HSE06 run on HfTiCu, (110) film, about 11 Å thick, with Pd for the outermost Cu finished: density of electronic states g(E) within roughly 0.2 eV on either side of the Fermi level = 0.439 states/eV per atom, DOS spin polarization near EF = 15.77 %, maximum spin magnetic moment on a single atom = 1.140 Bohr magnetons
BEEF-vdW run on Sb₃Se₄, 2D sheet (remark: doubtful) finished: density of electronic states g(E) within roughly 0.4 eV on either side of the Fermi level = 0.386 states/eV per atom
HSE06 run on calcium iridium gallium silicide Ca₂Ir₂GaSi [P4mm], calcium-site yttrium (8-fold site), 1 out of 8 finished: substitution energy = -0.5 eV
r2SCAN+SOC run on (100)-oriented intermetallic LaPdBi₂ surface [P4/nmm], t_film = 9.3 Å finished: work function = 3.7 eV
r2SCAN run on Ta₂W₂SSe₇ [P3m1], selenium-site antimony (site 3 of 7), 1 out of 21 finished: density of electronic states g(E) within roughly 0.4 eV on either side of the Fermi level = 0.482 states/eV per atom
MS0 run on sodium cadmium tin chloride Na₂CdSnCl₆ [R3], neutral tin-on-sodium antisite defect (site 2 of 2), supercell of 30 atoms (remark: doubtful: the cell may not be fully relaxed) finished: calculated largest energy gap near the Fermi level = 2.375 eV, calculated energy gap between occupied and unoccupied states = 0.239 eV
HSE06 run on Ge₂N₂O [Cmc2₁], nitrogen-site phosphorus, 4.17% P substitution finished: calculated largest energy gap near the Fermi level = 4.070 eV, calculated energy gap between occupied and unoccupied states = 4.070 eV
HSE06 run on lanthanum tungsten oxide La₂W₃O₁₂ [C2/c] finished: E_f = -2.7 eV atom⁻¹ [measured: formation enthalpy = -4540 kJ/mol]
r2SCAN run on Y₂PTe [R3̄m], phosphorus-site arsenic, 7.69% As substitution finished: length of lattice vector a = 4.132 angstrom, lattice constant c = 21.13 angstrom, mean dopant–neighbour distance over the 6 closest atoms = 2.867 angstrom, change in average atomic volume = 0.310 %
PBEsol run on vanadium molybdenum niobium selenide VMo₂NbSe₈ [P6̄m2], neutral interstitial hydrogen, supercell of 36 atoms finished: density of electronic states g(E) within roughly 0.4 eV on either side of the Fermi level = 0.347 states/eV per atom, DOS spin polarization near EF = -1.76 %, total magnetization of the cell = 1.365 Bohr magnetons, maximum spin magnetic moment on a single atom = 0.622 Bohr magnetons
PET-MAD-S 1.6 (machine-learned potential) run on (100)-oriented CaCu₂GeSe₄ surface [I4̄2m], t_film = 12.2 Å finished: surface energy γ = 0.6 J/m^2
HLE17 run on Ca₂CrPO₇ [Cm] finished: maximum spin magnetic moment on a single atom = 1.062 Bohr magnetons
r2SCAN run on mercury bismuth arsenide HgBiAs [P3m1], (112̄0) face, t_film = 10.2 Å finished: surface energy γ = 0.2 J/m^2
MACE-MPA-0 (machine-learned potential) run on intermetallic Ti₃Ni₅ [Amm2] finished: isotropic aggregate VS = 2.665 km s⁻¹, Debye temperature from elastic wave velocities = 383.3 K
PBEsol run on (010)-oriented Cu₂CdGeSeTe₃ surface [Cm], t_film = 12.8 Å finished: EA = 4.5 eV
r2SCAN run on nickel hydride Ni₂H [P3̄m1], (101̄1) face, t_film = 9.6 Å finished: vertical distance between the film's topmost and bottommost nuclei = 8.595 angstrom, shortest interatomic distance = 1.732 angstrom
optPBE-vdW run on yttrium scandium copper oxide YScCu₂O₄ [P3̄m1], (112̄0) face, t_film = 5.0 Å (remark: doubtful: it includes the strain energy of another functional's geometry) finished: surface energy γ = 1.2 J/m^2
rev-vdW-DF2 run on zinc cadmium tin arsenide ZnCdSn₂As₄ [I4̄] finished: atomic volume = 28 A^3/atom
r2SCAN run on Ti5CuSb2 [C2/c], Zn substituting for Cu, 1 in 4 finished: length of lattice vector a = 11.60 angstrom, unit-cell edge length b = 10.41 angstrom, lattice constant c = 5.134 angstrom, mean dopant–neighbour distance over the 10 closest atoms = 2.687 angstrom, change in average atomic volume = 0.316 %
r2SCAN+D3(BJ) run on platinum palladium selenide Pt₃PdSe₈ [R3̄m] finished: E_f = -0.4 eV atom⁻¹
BEEF-vdW run on Ag4Zn2Ga5 [C2/m], (001) surface, 12.6 Å film finished: work function = 4.5 eV
optPBE-vdW run on (010)-oriented InAl₃AsSb₃ surface [Cm], t_film = 6.5 Å finished: ionization potential (IP) = 5.1 eV
r2SCAN run on (110)-oriented intermetallic Au₃Cu surface [Pmmm], t_film = 4.1 Å finished: surface energy γ = 1.2 J/m^2
LDA run on intermetallic CaMn₂Bi₂ [P3̄m1], neutral manganese-on-bismuth antisite defect, pure-element reservoirs, 30-atom supercell (remark: doubtful: it includes the strain energy of another functional's geometry) finished: E_f = 4.2 eV
HSE06 run on Sn2NiF6, Pt substituting for Ni in a sheet, 1 in 4 finished: ionization potential (IP) = 7.7 eV
r2SCAN run on (100)-oriented intermetallic TiRh₂ surface [Cmmm], t_film = 7.6 Å finished: density of electronic states g(E) within roughly 0.2 eV on either side of the Fermi level = 0.712 states/eV per atom
r2SCAN run on BaNiSnGe2 [I4mm], Co substituting for Ni, 1 in 5 finished: substitution energy = 0.7 eV
MACE-MPA-0 (machine-learned potential) run on (001)-oriented intermetallic Au₃Ga₂Al surface [Pmmn], t_film = 5.2 Å finished: surface energy γ = 0.5 J/m^2
PBEsol run on CuAgB₂C₈N₈ [F4̄3m] finished: CBM effective mass = 4.80 mₑ
HSE06 run on InGaPSb [Pmm2], (100) surface, 6.3 Å film finished: calculated min. direct gap = 0.796 eV
r2SCAN run on Rh8Cu [I4/mmm], (100) surface, 8.0 Å film finished: work function = 4.4 eV
r2SCAN run on nickel rhodium fluoride NiRhF₆ [R3̄] finished: maximum spin magnetic moment on a single atom = 1.806 Bohr magnetons